When the (11-20) surface of hexagonal Hg1 Sn1 Yb1 (space group P6_3mc, hexagonal) (9.6 Å slab) is calculated with HSE (remark: doubtful: the cells may differ in a second way, such as a distortion that only some of them made, so their differences needn't come from the stated change), the density of states within about 0.2 eV of the Fermi energy is 0.420 states/eV per atom. We ran r2SCAN+SOC on the (001) surface of monoclinic Au2 Ni4 Si7 (space group C2/m, monoclinic) (14.9 Å slab) and found that its density of states within about 0.2 eV of the Fermi energy is 0.351 states/eV per atom. We ran HISS on the (100) surface of orthorhombic Au1 C1 Zr2 (space group Cmcm, orthorhombic) (8.1 Å slab) and found that its density of states within about 0.2 eV of the Fermi energy is 0.462 states/eV per atom. When the (010) surface of monoclinic Ga2 La3 Ni4 (space group C2/m, monoclinic) (6.3 Å slab) is calculated with GGA-PBEsol, the density of states within about 0.2 eV of the Fermi energy is 0.929 states/eV per atom. When tetragonal La1 Ni1 Rh1 Sb1 Sn1 (space group P4/nmm, tetragonal) is calculated with r2SCAN+rVV10 (remark: doubtful), the density of states within about 0.2 eV of the Fermi energy is 0.619 states/eV per atom. When monoclinic Ni2 Pd3 (space group C2/c, monoclinic) is calculated with HSE, the density of states within about 0.2 eV of the Fermi energy is 0.343 states/eV per atom, the spin polarization near the Fermi level is -42.45 % and the largest local magnetic moment (spin contribution) is 1.488 μ_B. We ran GGA-PBEsol on the (010) surface of CoCu7 (space group P21/m) (5.0 Å film) and found that its density of states within about 0.2 eV of the Fermi energy is 0.671 states/eV per atom. We ran HSE on a thin (001)-oriented layer of Mg2 Zn1 Zr2 (slab thickness of about 10 Å, indexed in the ordered cell, Mg atoms nearest the surface replaced with In) and found that its density of states within about 0.2 eV of the Fermi energy is 0.894 states/eV per atom. When the (111) surface of cubic Te1 Ti3 (space group Pm-3m, cubic) (7.1 Å slab) is calculated with GGA-PBEsol, the density of states within about 0.2 eV of the Fermi energy is 1.433 states/eV per atom. We ran GAM on a (100) film of SrCa2Zn2 (about 9 Å thick (on the ordered crystal's own axes)) and found that its density of states within about 0.2 eV of the Fermi energy is 0.897 states/eV per atom. When orthorhombic Al1 Ga2 Mn3 (space group Cmmm, orthorhombic) is calculated with GAM, the density of states within about 0.2 eV of the Fermi energy is 0.673 states/eV per atom, the spin polarization near the Fermi level is -26.88 % and the largest local magnetic moment (spin contribution) is 3.035 μ_B. When the (11-20) surface of trigonal Ni1 Ru1 (space group P3m1, trigonal) (5.3 Å slab) is calculated with HSE, the density of states within about 0.2 eV of the Fermi energy is 0.347 states/eV per atom, the spin polarization near the Fermi level is -7.65 % and the largest local magnetic moment (spin contribution) is 2.157 μ_B. When the (010) surface of orthorhombic Ge1 Pd3 (space group Pnma, orthorhombic) (3.9 Å slab) is calculated with r²SCAN, the density of states within about 0.2 eV of the Fermi energy is 0.502 states/eV per atom. When the (10-10) surface of ZrPd4Al3 (space group R-3m) (3.8 Å film) is calculated with HSEsol, the density of states within about 0.2 eV of the Fermi energy is 0.497 states/eV per atom. We ran GAM on monoclinic Nb2 Ru1 Te4 (space group C2/m, monoclinic) and found that its density of states within about 0.2 eV of the Fermi energy is 0.521 states/eV per atom. When rhombohedral Bi4 Mg1 Rh2 (space group R-3m, rhombohedral) is calculated with rev-vdW-DF2, the density of states within about 0.2 eV of the Fermi energy is 0.497 states/eV per atom.